DFT results

We ran r2SCAN+rVV10 on GaTeCl [Pnnm] and found that its pressure coefficient of the mean refractive index is 59.54 10⁻³ per GPa, its maximum stress-optic constant C is 32.8 per TPa, its maximum acousto-optic figure of merit M_2 for longitudinal waves is 264.69 10⁻¹⁵ s³/kg and its maximum Brillouin figure of merit n⁷p²/(ρv) is 1800 10⁻⁹ m² s/kg.
We ran r2SCAN+rVV10 on Rb4BaSrAg2 [P3m1] and found that its formation energy per atom is -0.08 eV atom⁻¹.
When LiYbGa4 [P-6m2] is calculated with PBEsol, the direction-averaged CLTE (PBEsol, full QHA, T = 300 K) is 18.5 ppm/°C and the PBEsol percentage of the other modes' thermal expansion cancelled at 300 K by phonons that stiffen on expansion is 0.0 %.
When KIrTe2 [P-3m1] is calculated with r²SCAN, the volume is 28.2 Å3/atom.
When CsGa2SnGe3Te2 [Amm2] is calculated with PBEsol, the volume is 29.7 Å3/atom.
We ran r2SCAN, for the best-conducting or the mean polarisation on YPt2Sn [P6_3/mmc] and found that its first plasmon energy E_p (best-conducting or mean polarisation) is 13.33 eV.
When KMg2Au4 [I4/mmm] is calculated with PBE, the volume is 21.2 Å3/atom.
When scheelite-type CaZnF4 is calculated with HSE06, the theoretical bandgap energy is 7.84 eV.